Simulation summary

compound & space group & case & theory & work function [eV] & measured \\
\hline
Ge$_{3}$Si$_{3}$Ti$_{10}$ & P$\bar{6}$2m, No. 189 & (10$\bar{1}$0) facet & r2SCAN & 4.57 & - \\
CrNiO$_{2}$ & P2$_{1}$/m, No. 11 & (11$\bar{1}$) facet & r2SCAN & 4.28 & - \\
La$_{2}$Ni$_{2}$Se & P6$_{3}$/mmc, No. 194 & (11$\bar{2}$8) facet & r2SCAN & 2.86 & - \\
Li$_{2}$Rh$_{3}$Sn & P$\bar{3}$m1, No. 164 & (10$\bar{1}$4) facet & r2SCAN+rVV10 & 4.09 & - \\
In3Te2 & R-3m & (01-12) surface & r2SCAN+rVV10 & 4.26 & - \\
B20 CoSi & - & (201) facet, non-spin-polarized & r2SCAN & 4.89 & CoSi (P213): work function 4.87 eV (polycrystal) \\
W2SiB2 & Pmmn & (112) surface & r2SCAN & 4.75 & - \\
Co$_{5}$Ni$_{2}$ & C2/m, No. 12 & (112) facet & r2SCAN & 4.98 & - \\